[r2SCAN ΔSCF on r2SCAN+rVV10 geometries] amorphous SiO2 with 4.1 OH groups/nm², C atom (in a molecule with no bond to the surface; bonded to 2 C and F; one of 2 alike) of intact adsorbed hexafluorobutadiene, areal coverage of 0.69 per square nanometer (remark: not checked against measurements; one small patch, and a learned potential made the glass; the surface is metastable, as it has a lower form): core-level C 1s binding-energy shift (relative to C bonded to 2 C and F in gaseous C4F6) = -0.76 eV, initial-state part of the C 1s shift (relative to C bonded to 2 C and F in gaseous C4F6) = 0.04 eV, final-state (screening) part of the C 1s shift (relative to C bonded to 2 C and F in gaseous C4F6) = -0.80 eV